Simulation summary

Within r2SCAN, with faces that a learned potential relaxed and DFT didn't, B$_2$BiSc$_2$ (P-6m2, hexagonal) is found to have an E$_f$ (5 nm NP, from slabs relaxed by MLIP, not DFT) of -0.534 eV atom⁻¹.

Within r2SCAN+rVV10, AsIrSn (Pmn2$_1$, orthorhombic) is found to have a volume per atom of 19.1 A^3/atom.

Within RPBE, the (010) surface of Mg2ZrNi (Cmcm) (slab: large) is found to have an E$_{ad}$ of H using RPBE of -0.24 eV, a RPBE E$_{ad}$(CO) of -0.42 eV and a RPBE adsorption energy of H relative to that of CO of 0.17 eV.

Within DFT-r2SCAN, a NiPd$_7$(111) slab (Fm-3m, cubic) is found to have a hydrogen adsorption energy calculated with the r²SCAN functional of -0.64 eV, a sulfur adsorption energy calculated with the r²SCAN functional of -1.83 eV and a r2SCAN-calculated ΔΔE_ads(H − S) of 1.18 eV.